DFT (r2SCAN) run on Sc3Mg2Ag4 (P-3m1) finished: principal component of the electric field gradient at the magnesium site = -0.42 ×10²¹ V/m², EFG asymmetry parameter η at the Mg site = 0.00, modulus of the magnesium nuclear quadrupole coupling e²Qq/h = 2.03 MHz, highest ν_NQR(Mg) = 0.610 MHz
r²SCAN + spin-orbit coupling run on CrMnNiGa (F-43m) finished: orbital magnetic moment of chromium with spins along the a axis = -0.012 Bohr magnetons, orbital magnetic moment of manganese with spins along the a axis = 0.008 Bohr magnetons, orbital magnetic moment of nickel with spins along the a axis = 0.031 Bohr magnetons
DFT (r2SCAN) run on monoclinic CsLa(NH2)4 (Cc) finished: m*_DOS (electrons) = 0.49 mₑ, conduction band effective density of states N_c at 300 K = 8.5e+18 cm⁻³, gap to the next-higher conduction band = 1.20 eV, effective mass of a hole (m*_h) = 7.2 mₑ, hole density-of-states effective mass = 8.3 mₑ, hole effective density of states (Nv) at 300 K = 6e+20 cm⁻³
r²SCAN+U+rVV10 run on trigonal RbNpVBr6 (P-31c) finished: E_f = -1.67 eV per atom
DFT (r2SCAN) run on orthorhombic Y4GeCSb (Cmcm) finished: DOS at the Fermi level = 0.54 per eV per atom
DFT (r2SCAN) run on ScGaTeO6 (P-31c) finished: electron mass m* in the basal (ab) plane = 1.4 mₑ, electron effective mass along [001] = 1.2 mₑ
hybrid DFT (HSE06) run on Cs4RbH5 (R-3m) finished: theoretical electronic band gap = 3.28 eV
DFT (r2SCAN) run on tetragonal ZrTiRh (P4/nmm) finished: principal component of the electric field gradient at the zirconium site = 0.69 ×10²¹ V/m², EFG asymmetry parameter η at the Zr site = 0.00, modulus of the zirconium nuclear quadrupole coupling e²Qq/h = 2.95 MHz, highest ν_NQR(Zr) = 0.885 MHz, principal component of the electric field gradient at the titanium site = 0.75 ×10²¹ V/m², EFG asymmetry parameter η at the Ti site = 0.00
DFT (r2SCAN) run on tetragonal Ni2W(CN)8 (I4/mcm) finished: K = 34.4 GPa
DFT (r2SCAN) run on Sc6AuAl5 (Cmmm) finished: cell volume per atom = 19.4 Å3/atom
DFT (r2SCAN) run on hexagonal Nb4SnGeC2 (P-6m2) finished: optical reflectivity R at 450 nm = 48 %, optical reflectivity R at 550 nm = 50 %, optical reflectivity R at 633 nm = 49 %, optical reflectivity R at 650 nm = 49 %
r²SCAN+rVV10 run on SmYO2Br2 (P4mm) (remark: 4f levels left out) finished: formation energy relative to the convex hull = 4 meV atom⁻¹, ρ_calc = 5.85 g cm⁻³
DFT (r2SCAN) run on tetragonal La2Pd4CuSb3 (P-4m2) finished: theoretical electronic band gap = 0.00 eV
DFT (r2SCAN) run on orthorhombic potassium hexafluorozirconate (Cmcm) finished: energy offset between the first and second valence bands = 0.00 eV
DFT (r2SCAN) run on monoclinic La4RhIr2 (C2/m) finished: interband part of Im ε(ω) at a photon energy of 3 eV = 16, interband part of Im ε(ω) at a photon energy of 5 eV = 7.9
DFT (r2SCAN) run on La10Sn3Sb3 (P-62m) finished: principal component of the electric field gradient at the tin site = 7.19 ×10²¹ V/m², EFG asymmetry parameter η at the Sn site = 0.63, principal component of the electric field gradient at the antimony site = 6.67 ×10²¹ V/m², EFG asymmetry parameter η at the Sb site = 0.37, modulus of the antimony nuclear quadrupole coupling e²Qq/h = 87.6 MHz, highest ν_NQR(Sb) = 25.6 MHz
r²SCAN+U+rVV10 run on monoclinic Ni(BF4)2 (C2/c) finished: spacing between the uppermost valence band and the next one of like spin = 0.00 eV, energy separation between the spin-up and spin-down valence-band maxima = 0.11 eV
DFT (r2SCAN) run on orthorhombic FePt2 (Cmcm) finished: cell volume per atom = 14.5 Å3/atom
r²SCAN shifted to the HSE06 gap + spin-orbit coupling run on Li2SrCaBi2 (P-3m1) finished: n_⊥c (λ = 589 nm) = 3.95, refractive index at 589 nm for light polarized along c = 4.31
hybrid DFT (HSE06) run on NbOsTe4 (Pmn21) finished: theoretical band gap including spin-orbit coupling = 0.00 eV
DFT (r2SCAN) run on Cu3(PO4)2 (R3) finished: E_f = -1.58 eV per atom [expt.: Cu3(PO4)2 (P-1): formation enthalpy -2231.4 kJ/mol (298 K)]
DFT (r2SCAN) run on tetragonal RhIr2Pt (P4mm) finished: optical reflectivity R at 450 nm = 76 %, optical reflectivity R at 550 nm = 78 %, optical reflectivity R at 633 nm = 78 %, optical reflectivity R at 650 nm = 79 %
DFT (r2SCAN) run on CsKBiO3 (C2/c) finished: average Bader volume of Cs = 37.3 Å^3, average Bader volume of K = 19.9 Å^3, average Bader volume of Bi = 18.7 Å^3, average Bader volume of O = 18.6 Å^3
DFT (r2SCAN) run on hexagonal CaZn2Ga3 (P6/mmm) finished: interband part of Im ε(ω) at a photon energy of 0.5 eV = 91, interband part of Im ε(ω) at a photon energy of 0.75 eV = 49, interband part of Im ε(ω) at a photon energy of 1 eV = 34, interband part of Im ε(ω) at a photon energy of 1.25 eV = 27, interband part of Im ε(ω) at a photon energy of 1.5 eV = 23, interband part of Im ε(ω) at a photon energy of 2 eV = 21
DFT (r2SCAN) run on tetragonal CaY2Pd2 (P4/mbm) finished: average Bader volume of Ca = 17.1 Å^3, average Bader volume of Y = 18.7 Å^3, average Bader volume of Pd = 33.7 Å^3
DFT (r2SCAN) run on hexagonal CaHgSn (P63/mmc) finished: cell volume per atom = 27.5 Å3/atom
DFT (r2SCAN) run on ScZrIr2Ga4 (Amm2) finished: E_f = -0.78 eV per atom
DFT (r2SCAN) run on tetragonal LiLuOSe (P4/nmm) finished: n(Se 4p) per atom summed over filled states = 5.1, occupied Se 4p band center relative to the valence band maximum = -1.64 eV
r²SCAN+U+rVV10 run on monoclinic Cs2InTiI6 (C2/m) finished: electron effective mass in a direction tilted 9 degrees from the c axis = 1.2 mₑ, b-axis electron effective mass = 9.0 mₑ, conduction-band effective mass 9° off the bc-plane normal = 12 mₑ
DFT (r2SCAN) run on tetragonal Y2Ni3PtGa4 (P-4m2) finished: interband part of Im ε(ω) at a photon energy of 0.5 eV = 95, interband part of Im ε(ω) at a photon energy of 0.75 eV = 61, interband part of Im ε(ω) at a photon energy of 1 eV = 39, interband part of Im ε(ω) at a photon energy of 1.25 eV = 24, interband part of Im ε(ω) at a photon energy of 1.5 eV = 17, interband part of Im ε(ω) at a photon energy of 2 eV = 13
DFT (r2SCAN) run on monoclinic Y4SiAsSe2 (P2/m) finished: spectral width of the hyperbolic regime = 0.00 eV, avg. Im ε_inter for λ from 800 to 2500 nm = 1.9
DFT (r2SCAN) run on monoclinic Rb2CuV2O4(PO4)2 (P21/c) finished: m*_DOS (electrons) = 11 mₑ, conduction band effective density of states N_c at 300 K = 8.8e+20 cm⁻³, separation between the lowest conduction band and the next one of the same spin = 0.00 eV, E_CBM(opposite spin) − E_CBM = 1.04 eV, effective mass of a hole (m*_h) = 13 mₑ, hole density-of-states effective mass = 6.7 mₑ